DFT results

gas-phase dissociative ionization e⁻ + MgCl(SMe) → MgCl⁺ + SMe + 2 e⁻ / CCSD(T)//ωB97X-D3(BJ) (remark: not checked against measurements) / thermochemical threshold energy at 0 K 10.90 eV
gas-phase reaction AlH2(NiPr2) → AlH2 + NiPr2 / a collision-limit estimate on ωB97M(2)//PBE0-D3(BJ) (remark: not checked against measurements) / log10 of an upper bound on the high-pressure rate constant in s⁻¹ (200 °C) -24.4 / log10 of an upper bound on the high-pressure rate constant in s⁻¹ (300 °C) -16.9 / log10 of an upper bound on the high-pressure rate constant in s⁻¹ (400 °C) -11.5
orthorhombic-phase Hf0.5Zr0.5O2 with TiN(111) top and bottom electrodes and 5.6 O atoms added per nm², O atom (bonded to 2 Hf at 2.10 to 2.20 Å and 2 Ti at 2.23 to 2.41 Å; 2.3 Å from the defect's centre; 1.5 Å into the orthorhombic Hf0.5Zr0.5O2 from the electrode's outer plane that the polarization points towards) at a Ti vacancy (in the electrode's outer plane that the polarization points towards) in a stack / LAK ΔSCF on r2SCAN geometries (remark: atoms' shifts narrowly missed their lab check; one small model of the interface; the oxide has a head-to-head domain wall; the shift's zero is unsure by a few tenths of an eV) / core-level O 1s binding-energy shift (relative to the mean line 3 to 5.5 Å from the metal in the orthorhombic Hf0.5Zr0.5O2 without the defect) -0.39 eV
tBuCOOH adsorbed on 4H-SiC(0001), with one OH on each top Si atom, 1.02 intact molecules per nm² / r2SCAN+rVV10 (remark: an idealized termination) / shortest hydrogen bond (O-H···O, from the adsorbate's H to the acceptor) 1.67 Å / largest change in O-H bond length on adsorption 0.028 Å / largest change in C-O bond length on adsorption -0.027 Å
atomic O adsorbed on α-cristobalite SiO2(101) with 4.9 Cl per nm², coverage 0.61 per nm², reacted: OCl (with Cl from the surface, on Si) / ωB97M-V//r2SCAN+rVV10 (remark: not checked against measurements; other products may be lower) / reactive adsorption energy from the gas (negative if exothermic) -2.66 eV
β-Si3N4(0001) (6.0 OH/nm², 6.0 NH/nm²), ordered monolayer of the silanetriol C2H8O3Si (O-H* + R-Si(OH)3 → O-Si(OH)2R* + H2O, R = ethyl) / r2SCAN+rVV10 on rev-vdW-DF2 geometries (remark: this kind of calculation missed its lab check; the silanes aren't cross-linked) / packing density with the lowest energy per molecule (out of 2 and 4) 2.00 molecules/nm²
an isolated pair of neutral Y and Mo atoms, lowest electronic state found, spin-unrestricted / scalar-relativistic r2SCAN / net number of unpaired spins (0.8 Å apart) 1 / net number of unpaired spins (0.9 Å apart) 1 / net number of unpaired spins (1 Å apart) 1 / net number of unpaired spins (1.1 Å apart) 1 / net number of unpaired spins (1.2 Å apart) 1 / net number of unpaired spins (1.3 Å apart) 1
the aqueous equilibrium [Ga(H2O)6]³⁺ + C2H3N4⁻ ⇌ [Ga(C2H4N4)(OH)(H2O)4]²⁺ + H2O, ligand, in any protonation state: 3-amino-1,2,4-triazole / DLPNO-CCSD(T)/CBS//B3LYP-D4 plus ωB97M-V/SMD solvation with no outer waters (remark: the same calculation in ωB97M-V/SMD missed its lab check; the method's mean absolute error on like measurements is 9.5 log units) / log10 of the binding constant at 25 °C 23.6
three-step thermal ALD of Ru on a (0001)-oriented Ru substrate, dosing Ru(C5H5)2, O2 and NH3 in that order, doses: 10 Pa for 2 s then 100 Pa for 10 s then 100 Pa for 10 s, with 5 s purges / a mean-field microkinetic model on r2SCAN+rVV10//rev-vdW-DF2 (worse than guessing on published processes) (remark: this model missed its lab check; the model has no sink for the precursor's carbon, so any that stays limits growth; self-limited growth) / net Ru growth per cycle (400 °C) 2.0 atoms/nm²
amorphous In-Ga-O with In:Ga = 1:2, In atom (bonded to 6 O at 2.05 to 2.41 Å), non-defective cell, melt-quench realization 1 / r2SCAN with semicore states (remark: such values missed their lab check, which had only other elements; a learned potential made the glass) / quadrupole coupling C_Q of ¹¹⁵In -347 MHz
isolated As⁰–Pd⁰ atom pair, zero of energy at infinitely separated atoms, lowest electronic state obtained / scalar-relativistic LDA (remark: not checked against measurements) / interaction energy (1.3 Å apart) 36.65 eV / interaction energy (1.4 Å apart) 21.16 eV / interaction energy (1.5 Å apart) 11.44 eV / interaction energy (1.6 Å apart) 5.326 eV / interaction energy (1.8 Å apart) -0.778 eV / interaction energy (2 Å apart) -2.793 eV
wurtzite GaN (P63mc), interstitial W, charge +3, spin 1/2, about Cs symmetry, nucleus: Ga with 3 N at 1.94 to 1.95 Å, 1 W at 2.40 Å and 5 Ga at 2.48 to 2.56 Å, part of the defect, 2.4 Å from the atom with the most spin / HSE06 (remark: the isotropic part lacks core polarization) / principal ⁶⁹Ga hyperfine value (smallest in size) -499 MHz / principal ⁶⁹Ga hyperfine value (middle in size) -502 MHz / principal ⁶⁹Ga hyperfine value (largest in size) -535 MHz
gaseous ReO(OH)⁻, doublet, anion of: hydroxooxorhenium / r2SCAN-D4//ωB97X-D3(BJ) / electronic energy of the quartet relative to the doublet 0.59 eV
Co(0001) (clean surface), reaction HfCl4 → HfCl3* + Cl* at a full inhibitor layer of ethanol (bound by EtOH → C2H5O* + ½ H2; 5.4 per nm²), less one molecule per cell,, simulation cell cross-section 1.47 nm² / optB88-vdW//r2SCAN+rVV10 (remark: not checked against measurements; the inhibitors move aside, over an unknown barrier; the reference layer relaxed to a lower form) / reaction energy (from the separated reactants to the adsorbed products) -1.49 eV
gaseous CH2Ph⁻, singlet, anion of: benzyl radical / ωB97X-D3(BJ) / zero-point energy 3.086 eV
monoclinic HfO2, O_i defect, charge state 0, at the O site coordinated by 3 Hf at 2.04–2.14 Å / r²SCAN / Bader charge of O (mean over 2 atoms 2.6 Å from the defect's centre, the lower in value of 2 sorts there) -1.35 e / Bader charge of O (one atom 2.6 Å from the defect's centre, the higher in value of 2 sorts there) -1.29 e / Bader charge of O (one atom 2.7 Å from the defect's centre) -1.29 e / Bader charge of O (one atom 2.8 Å from the defect's centre) -1.35 e / Bader charge of O (one atom 2.9 Å from the defect's centre) -1.35 e / Bader charge of O (one atom 3.1 Å from the defect's centre) -1.36 e
AlMe2(OiPr) adsorbed on bare Si(100), with buckled dimers (p(2×2)), 0.85 intact molecules per nm² / r2SCAN+rVV10 (remark: at best metastable, as a reacted form is lower in r2SCAN+rVV10) / net Bader charge on the adsorbate -0.14 e / vacuum level shift on adsorption -0.48 eV
an extra La atom in fluorosilicate glass (SiOF) with 7% F, charge +1, Fermi level at mid-gap, mean over cells' lowest sites / HSE06 on r2SCAN geometries (remark: not checked against measurements; the glass is a bond-switching model) / solution energy (against a free La atom) -5.49 eV
alpha-Al2O3 (R-3c, no. 167), Sn_Al defect, q = +1 / PBEsol / on-site force constant of Sn (softest direction) 28.7 eV/Å² / on-site force constant of Sn (intermediate direction) 35.7 eV/Å² / on-site force constant of Sn (stiffest direction) 35.7 eV/Å²
gaseous SiH(OH)2, name: hydridodihydroxosilicon / binary-encounter-Bethe (BEB) theory on Hartree-Fock orbitals with an ωB97M-V threshold (remark: not checked against measurements) / peak total electron-impact ionization cross section 6.71 Å² / electron energy at the peak of the ionization cross section 82 eV
interstitial H defect in the near-interface region of a HfO2/SiO2/Si0.75Ge0.25(001) stack with the Si0.75Ge0.25 strained to match Si, 1.0 Å into the Si0.75Ge0.25 from interface 1, the upper (001) face of Si0.75Ge0.25 against SiO2, bonded to 2 Si at charge +1, bonded to 1 Si at charge -1 / HSE06 (remark: one site in one model; shallow levels aren't counted; probably a metastable form; its depth differs with its charge) / stable charge with the Fermi level at the VBM of Si0.75Ge0.25 1 e / stable charge with the Fermi level at the CBM of Si0.75Ge0.25 -1 e
antipolar Pbca phase of Hf0.5Zr0.5O2 with 6.25% of the cations replaced by Y, another 3.12% by Ge and 1.56% of the O atoms removed for charge compensation, fully relaxed Zr15Hf14Y2GeO63 supercell, one special quasi-random structure / LDA (remark: not checked against measurements) / calculated band gap (counting any defect levels) 3.7 eV
HfZrO4 (Pc), F on O's site next to Mg on Hf's site, polar orthorhombic phase, Hf and Zr in alternate (001) planes, charge -1, on the O site with 2 Hf at 2.04 to 2.13 Å and 1 Zr at 2.17 Å, atom: F with 1 Mg at 2.09 Å, 1 Hf at 2.25 Å, 1 Zr at 2.29 Å and 3 O at 2.52 to 2.68 Å, part of the defect / HSE06 ΔSCF on r2SCAN geometries (remark: such values missed their lab check, which had only other elements) / core-level F 1s binding-energy shift (relative to F on O's site at charge +1) -0.92 eV
CH3C(CH3)NCCHN adsorbate on the Al/Co-terminated CoAl(110) facet / optB88-vdW//rev-vdW-DF2 (remark: the same calculation in rev-vdW-DF2 missed its lab check) / formation energy (against CH4(g), NH3(g) and H2(g)) 4.48 eV
amorphous WO3, OH coverage 4.1 nm⁻² (native WOx model), reaction O-H* + Hf(NMe2)4 → O-Hf(NMe2)3* + HNMe2 (Hf(NMe2)4 = tetrakis(dimethylamido)hafnium) at a full inhibitor layer of acetic acid (bound by AcOH + OH* → C2H3O2* + H2O; 3.4 per nm²), simulation cell cross-section 1.46 nm² / rev-vdW-DF2//r2SCAN+rVV10 (remark: not checked against measurements; may be too low, as electrons probably enter the slab's coarsely sampled conduction band; one patch of a glass that a learned potential made) / reaction energy (from the separated reactants to the adsorbed products) -1.64 eV / reaction energy (from the separated reactants to the separated products) -1.49 eV
anatase TiO2, (100) film at -1% biaxial strain, space group Imma / HSE06 on r2SCAN+rVV10 geometries (remark: not checked against measurements) / calculated band gap 3.7 eV
gaseous Al(O2CH)3, name: tris(formato)aluminium / ωB97X-D3(BJ) / Hirshfeld charge on the Al atom 0.53 e / Hirshfeld charge on each formato ligand -0.17 e
amorphous In-Ga-Zn oxide (In:Ga:Zn = 3:2:1), O atom (bonded to 2 In, 1 Ga and 1 Zn; 2.53 Å from the defect) at an O vacancy holding one H (charge -1; as H on metal; the missing O was bonded to 2 In and 2 Ga; nearest metals In at 2.0 Å, In at 2.3 Å, Ga at 2.3 Å, Ga at 2.3 Å and In at 2.9 Å) / r²SCAN (remark: not checked against measurements; a learned potential made the glass; it may ionize in a larger cell; metals trap two of the electrons, and in HSE06 such forms are almost never as stable as charge +1; without the cell's charged background, about 0.2 eV higher per unit of positive charge; with the core hole its sign may differ) / initial-state O 1s binding-energy shift (relative to its element's mean in the defect-free film) 0.43 eV / initial-state O 1s binding-energy shift (relative to the same atom without the defect) 0.17 eV
C (Fd-3m, no. 227), Te_C defect / DD-RSH-CAM / zero phonon line (hole capture at charge +1) 3.32 eV / relaxation energy (hole capture at charge +1) 0.57 eV / mean phonon energy (hole capture at charge +1) 95 meV / lower bound on the Huang Rhys factor (hole capture at charge +1) 6.0 / classical barrier to nonradiative capture (hole capture at charge +1) 3.29 eV / emission peak if radiative (hole capture at charge +1) 2.75 eV
gas-phase reaction [GeI2]2 → 2 GeI2 / a collision-limit estimate on PBE0-D3(BJ) (remark: not checked against measurements) / log10 of an upper bound on the high-pressure rate constant in s⁻¹ (200 °C) 7.7 / log10 of an upper bound on the high-pressure rate constant in s⁻¹ (300 °C) 9.7 / log10 of an upper bound on the high-pressure rate constant in s⁻¹ (400 °C) 11.1
isolated Be⁰–Sb⁰ atom pair, most stable electronic state found, plus sign indicates excess positive charge on the Sb side / scalar-relativistic r2SCAN / dipole moment (0.9 Å apart) 0.68 D / dipole moment (1 Å apart) 0.69 D / dipole moment (1.1 Å apart) 0.49 D / dipole moment (1.2 Å apart) 0.06 D / dipole moment (1.3 Å apart) -0.52 D / dipole moment (1.4 Å apart) -1.07 D
homogeneous gas reaction in which Co(CH2CHCH2)(CO)3 and AlH3 swap ligands to yield CoH(CO)3 and AlH2(CH2CHCH2) / ωB97X-D3(BJ) / activation entropy at 298 K and 1 bar (from separated reactants, singlet path) -139.4 J/(mol K) / zero-point contribution to the activation enthalpy (from separated reactants, singlet path) 3.7 kJ/mol